First-principles data

crystal	symmetry	system	theory	remark	result	experiment
NbW3S8	Pmm2	-2.4% uniaxial strain along [001]	r²SCAN+rVV10	-	density of states within about 0.4 eV of the Fermi level 0.221 states/eV per atom	-
Tl4AgAlH8	Cmmm	-	PBE	-	density of states within about 0.4 eV of the Fermi level 0.229 states/eV per atom	-
HfZrTi2Ir4Si4	Pm	+4.5% shear strain between [100] and [010]	RPBE	-	density of states within about 0.4 eV of the Fermi level 0.602 states/eV per atom	-
Ru5Mo	P-3m1	-	revPBE	-	density of states within about 0.4 eV of the Fermi level 0.933 states/eV per atom	-
BaH2Cu3V2O10	C2/m	-	PBE	-	density of states within about 0.4 eV of the Fermi level 0.380 states/eV per atom	-
Ag5Cu2Sn5	P3m1	-	r2SCAN	-	density of states within about 0.4 eV of the Fermi level 0.378 states/eV per atom	-
VNbO4	I-4m2	no spin	MS2	-	density of states within about 0.4 eV of the Fermi level 0.448 states/eV per atom; energy relative to the ferromagnetic start 908.6 meV per V atom	-
W2Co2CS	Pmn21	+3% uniaxial strain along [010]	PBE	-	density of states within about 0.4 eV of the Fermi level 0.583 states/eV per atom; energy relative to the unstrained cell 0.908 meV/atom; uniaxial stress, positive in tension 1.804 GPa	-
CrTiNbN3	P3m1	-2% biaxial strain in the (0001) plane	PBE	doubtful	density of states within about 0.4 eV of the Fermi level 0.431 states/eV per atom; energy relative to the unstrained cell 11.96 meV/atom	-
spinel copper cobalt sulfide	-	-	LDA	-	density of states within about 0.4 eV of the Fermi level 0.502 states/eV per atom	-
FeCo3	P-6m2	-	PBEsol	-	density of states within about 0.4 eV of the Fermi level 1.214 states/eV per atom; spin polarisation near the Fermi level -28.32 %; largest spin moment on one atom 2.135 μB	-
Mn2AuZn	P4/mmm	-1.5% uniaxial strain along [001]	PBE	-	density of states within about 0.4 eV of the Fermi level 0.681 states/eV per atom; largest spin moment on one atom 3.602 μB; energy relative to the unstrained cell 0.640 meV/atom; uniaxial stress, positive in tension -0.772 GPa	-
In7GaNSb7	Cm	-	r2SCAN	-	density of states within about 0.4 eV of the Fermi level 0.141 states/eV per atom	-
LiCuTi4S8	F-43m	-1% uniaxial strain along [111]	GFN1-xTB (tight binding)	-	density of states within about 0.4 eV of the Fermi level 0.920 states/eV per atom; energy relative to the unstrained cell 0.419 meV/atom; uniaxial stress, positive in tension -0.863 GPa	-
Cr2NiO3	P-3m1	-	PBE	-	density of states within about 0.4 eV of the Fermi level 0.682 states/eV per atom; highest zone-centre vibration of the computed cell 365.2 cm⁻¹; largest spin moment on one atom 2.681 μB	-
Nb3VO8	P2/m	-4.5% biaxial strain in the (001) plane	PBEsol	-	density of states within about 0.4 eV of the Fermi level 0.428 states/eV per atom; spin polarisation near the Fermi level 31.72 %; largest spin moment on one atom 1.515 μB	-
SnWS4	Imma	-	r2SCAN	-	density of states within about 0.4 eV of the Fermi level 0.353 states/eV per atom	-
Pt7NiGe4Si4	Pm	+1.5% biaxial strain in the (001) plane	PBE	-	density of states within about 0.4 eV of the Fermi level 0.287 states/eV per atom; energy relative to the unstrained cell 4.507 meV/atom; mean in-plane stress, positive in tension 3.053 GPa	-
Zr2Fe3Ga	P63/mmc	+1.6% biaxial strain in the (10-10) plane	PBEsol	-	density of states within about 0.4 eV of the Fermi level 0.725 states/eV per atom; spin polarisation near the Fermi level 1.98 %; largest spin moment on one atom 1.578 μB; energy relative to the unstrained cell 7.077 meV/atom; mean in-plane stress, positive in tension 4.863 GPa	-
TiVMo2N4	P-6m2	+1.5% shear strain between [11-20] and [0001]	PBEsol	-	density of states within about 0.4 eV of the Fermi level 0.377 states/eV per atom; energy relative to the unstrained cell 1.372 meV/atom; shear stress 3.141 GPa	-
TiTaNbN3	C2/m	-	revPBE	-	density of states within about 0.4 eV of the Fermi level 0.440 states/eV per atom	-
ZrTiSi4	Pmmn	+3% biaxial strain in the (010) plane, other dimensions held	PBE	-	density of states within about 0.4 eV of the Fermi level 0.302 states/eV per atom; energy relative to the unstrained cell 23.34 meV/atom; mean in-plane stress, positive in tension 7.465 GPa	-
V5B2Si	I4/mcm	+1% biaxial strain in the (001) plane	WC	-	density of states within about 0.4 eV of the Fermi level 0.498 states/eV per atom	-
W3Mo5N8	Cm	-	PBE	-	density of states within about 0.4 eV of the Fermi level 0.391 states/eV per atom	-
Ru2Ir3Si10	I4/mmm	-	LDA	-	density of states within about 0.4 eV of the Fermi level 0.459 states/eV per atom	-
Co3NiSiGe	Pm	-	PBE	-	density of states within about 0.4 eV of the Fermi level 0.851 states/eV per atom; spin polarisation near the Fermi level -26.85 %; largest spin moment on one atom 0.774 μB	-
Hf3Ti2Ga3	P63/mcm	+1.6% biaxial strain in the (0001) plane, other dimensions held	PBEsol	doubtful	density of states within about 0.4 eV of the Fermi level 0.912 states/eV per atom; spin polarisation near the Fermi level -4.04 %	-
B2 PdMn	Pm-3m	+3% biaxial strain in the (110) plane, other dimensions held	LDA	-	density of states within about 0.4 eV of the Fermi level 0.622 states/eV per atom; largest spin moment on one atom 3.892 μB; energy relative to the unstrained cell 25.32 meV/atom; mean in-plane stress, positive in tension 9.344 GPa	unstrained PdMn (P4/mmm): ordered moment 4.4 μB (for Mn, neutron diffraction)
CdSe	P-6m2	-	WC	-	density of states within about 0.4 eV of the Fermi level 0.349 states/eV per atom	-
Hf3ScTi4Si8	Pm	-	r2SCAN	-	density of states within about 0.4 eV of the Fermi level 0.365 states/eV per atom	-
Ag8Cu7Al	P3m1	-1.5% uniaxial strain along [11-20]	PBE	doubtful	density of states within about 0.4 eV of the Fermi level 0.291 states/eV per atom	-
CrWCuGa	P4mm	at 12 GPa	PBEsol	-	density of states within about 0.4 eV of the Fermi level 0.633 states/eV per atom; largest spin moment on one atom 1.918 μB	-